First-principles data

With DFT-PBE, we obtain for ordered In$_{0.5}$Ga$_{0.5}$P$_{0.5}$Sb$_{0.5}$ [Pmm2, orthorhombic] (biaxial ε$_∥$ = -2.4%, (001) plane) an a of 4.152 angstrom, a b-axis length of 4.209 angstrom, a unit-cell parameter c of 6.259 angstrom, a mass density of 5.120 g/cm³, an average distance from each atom to its closest neighbor of 2.533 angstrom and a shortest In–neighbor distance in the first coordination shell of 2.586 angstrom.
Calculations on FeCrV$_2$ [P4/mmm, tetragonal] with DFT-PBE yield a ΔH$_f$ of -0.16 eV/atom.